DFT results

compound, space group, case, theory, result
Ti4TaCu5, P4/mmm, -, PET-OMat-S (machine-learned potential), lowest Γ-point phonon frequency excluding acoustic modes (imaginary reported as negative) 51.89 cm-1
Fe3PdPtNi7, Pmmm, -, GGA-PBEsol, lowest Γ-point phonon frequency excluding acoustic modes (imaginary reported as negative) 94.18 cm-1
α-titanium, -, -, optB88-vdW, lowest Γ-point phonon frequency excluding acoustic modes (imaginary reported as negative) 124.7 cm-1
AlGa4PAs4, "R3m, no. 160", -, PET-MAD-S 1.6 (machine-learned potential), lowest Γ-point phonon frequency excluding acoustic modes (imaginary reported as negative) 45.22 cm-1
TiMoCN, "P4/mmm, no. 123", in the TiZrCN lattice, PET-OMAD-S (machine-learned potential), lowest Γ-point phonon frequency excluding acoustic modes (imaginary reported as negative) -98.43 cm-1
silicon, "C2/m, no. 12", +2.4% (010) biaxial strain, HSE, lowest Γ-point phonon frequency excluding acoustic modes (imaginary reported as negative) 111.3 cm-1
Au2Pb, Fd-3m, -0.5% biaxial strain in the (001) plane, r²SCAN, lowest Γ-point phonon frequency excluding acoustic modes (imaginary reported as negative) -26.05 cm-1
Sr3AsClBr2, "P4/mmm, no. 123", -, MACE-MPA-0 (machine-learned potential), lowest Γ-point phonon frequency excluding acoustic modes (imaginary reported as negative) 34.18 cm-1
AuCuBi2O2S2, "P-4m2, no. 115", -, rev-vdW-DF2, lowest Γ-point phonon frequency excluding acoustic modes (imaginary reported as negative) -122.5 cm-1; absorption edge at α = 10 μm⁻¹ 1.299 eV; reflectance R at λ = 589 nm 33.67 %; refractive index at a wavelength of 589 nm 3.456; k (589 nm) 0.993; refractive index at a wavelength of 193 nm 1.778
intermetallic HfTi2Zn3, "P4/mmm, no. 123", -, PET-OMat-S (machine-learned potential), lowest Γ-point phonon frequency excluding acoustic modes (imaginary reported as negative) 96.66 cm-1
PdPt2Ni4, C2/m, -, PET-OMat-S (machine-learned potential), lowest Γ-point phonon frequency excluding acoustic modes (imaginary reported as negative) 82.82 cm-1
Ni9GeSb2, "P4/mmm, no. 123", -, GGA-PBEsol, lowest Γ-point phonon frequency excluding acoustic modes (imaginary reported as negative) 87.30 cm-1